{"compound": "CaMgLa2", "space_group": "P4/mmm", "method": "DFT-PBEsol", "formation energy [eV/atom]": 0.01}
{"compound": "Hf3Zr2Nb2N7", "space_group": "R3m", "system": "Bi_Nb (site 2 of 2), 25% Bi doping", "method": "SG4", "density of states within about 0.4 eV of the Fermi level [states/eV per atom]": 0.331}
{"compound": "Al6N4PSb", "space_group": "Cm", "system": "neutral Vac_Al (site 2 of 6), calculated in a cell of 24 atoms", "method": "DFT-HSE06", "density of states within about 0.4 eV of the Fermi level [states/eV per atom]": 0.177}
{"compound": "PtCuAl3", "space_group": "P3m1", "method": "AM05", "density of states within about 0.2 eV of the Fermi level [states/eV per atom]": 0.200}
{"compound": "(11-20)-oriented CaAl2Si2-type BaMg2As2 surface", "space_group": "P-3m1", "system": "6.7 Å thick film", "method": "HSE12s+SOC", "theoretical band gap [eV]": 1.21}
{"compound": "Si6Ge5Sn", "space_group": "P-4m2", "system": "As_Ge (site 3 of 3), 1 of 20 replaced", "method": "GFN1-xTB (tight binding)", "theoretical gap between filled and empty levels [eV]": 0.000}
{"compound": "Y5PtZn4", "space_group": "P4/mmm", "method": "PET-OMat-S (machine-learned potential)", "formation energy [eV/atom]": -0.55}
{"compound": "LaCoNiP2", "space_group": "I-4m2", "system": "(100) surface, 7.6 Å film", "method": "DFT-HSE06", "theoretical band gap [eV]": 0.00}